DFT results

With r²SCAN+rVV10, we obtain for SrBi2S4 [Pnma] a volume of 25.7 Å³/atom.